## o-hafnium(IV) oxide [Pca2₁, No. 29], V_O-Al_Hf associate, charge +2, spin 1/2, on the O site with 4 Hf at a mean 2.18 Å, about C1 symmetry, nucleus: Al with 6 O at 1.92 to 1.96 Å, part of the defect, 1.93 Å from the atom with the most spin
HSE06 results
remark: the electron may be partly the host's own; the isotropic part lacks core polarization
smallest-magnitude principal component of A(²⁷Al): -24.9 MHz
²⁷Al principal hyperfine constant Aii (middle in magnitude): -27.6 MHz
principal ²⁷Al hyperfine coupling of largest magnitude: -28.0 MHz

## α-quartz silicon(IV) oxide, F_O-C_O associate, total magnetic moment 0 μB for q = +1 and 1 μB for q = 0
r2SCAN results
remark: such values missed their lab check
PL band width W(0 K) for electron capture by the +1 state: 0.63 eV